First-principles data

r2SCAN molecular dynamics predicts that the recoil ejection of HfBr from the surface of reconstruction of clean monoclinic HfO2(001) in which 2 Br were then put in place of O at 0.9 per nm² (kick along the outward normal to the group HfBr as a whole with ligands that it shared with its neighbours, which has 5 Hf-O and 2 Br-Hf bonds to the surface and whose Hf lies 1.92 Å below the highest atom, 1.06 nm² cell at 0 K, one trajectory after a recoil of 20.49 eV, the departing fragment being the kicked atoms with any ligands that hung on them, less any that have broken away) has a magnetic moment within the departing fragment's atomic spheres at 115.91 fs of 0.00 μB, a magnetic moment within the departing fragment's atomic spheres at 140.32 fs of 0.00 μB, a magnetic moment within the departing fragment's atomic spheres at 167.04 fs of 0.00 μB, a magnetic moment within the departing fragment's atomic spheres at 197.45 fs of 0.00 μB, a magnetic moment within the departing fragment's atomic spheres at 236.13 fs of 0.00 μB and a magnetic moment within the departing fragment's atomic spheres at 278.13 fs of 0.00 μB.